r2SCAN+rVV10 predicts that Ba2PdH4 (0 1 0) [Pnma, No. 62] has a semilocal electron affinity of 1.58 eV and a semilocal ionisation energy of 3.44 eV.
r2SCAN+rVV10 predicts that thortveitite-type Sc2Ge2O7 (1 1 0) has a semilocal electron affinity of 2.92 eV and a semilocal ionisation energy of 8.02 eV.